rev-vdW-DF2 run on reaction Mo(NH2)* → Mo* + NH2* on Mo/N-terminated β-Mo2N(001) (remark: this method missed its lab check) finished: transition-state energy relative to the adsorbed reactant = 0.76 eV
rev-vdW-DF2 run on dissociation of adsorbed CFCOH into adsorbed CFCO and H on Ru(0001) (remark: this method missed its lab check) finished: transition-state energy relative to the adsorbed reactant = 1.09 eV, transition-state energy relative to the gas-phase reactant = -3.35 eV
RPBE//rev-vdW-DF2 run on the reaction SiH3N(C(CH3)(NCH3))(CH3)* → SiH2N(C(CH3)(NCH3))(CH3)* + H* on Co/Si-terminated CoSi(100) (remark: it probably has a faster way to split) finished: transition-state energy relative to the adsorbed reactant = 0.06 eV, transition-state energy relative to the gas-phase reactant = -0.97 eV
rev-vdW-DF2 run on conversion of one adsorbed Si2H6 to 2 adsorbed SiH3 species on the molybdenum (110) surface precovered by N(CH3)2 at an areal density of 4.5 per nm², 1.12 nm² cell (remark: this method missed its lab check on clean surfaces' barriers; it may split as it lands; only an estimate, as no saddle converged) finished: transition-state energy relative to the adsorbed reactant = 0.84 eV